perovskite BaZrO3 with 1 Sc for Zr and 1 F for O in 8 formula units, lowest arrangement found, stress-free, space group Pm, pseudocubic axes a ≤ b ≤ c by PBEsol on r2SCAN+rVV10 geometries (remark: not checked against measurements; its symmetry isn't settled) → mean Born dynamical charge of fluorine in the a direction -1.32 e, ⟨Z*bb⟩ of F -1.33 e, average c-axis Born charge of fluorine -2.40 e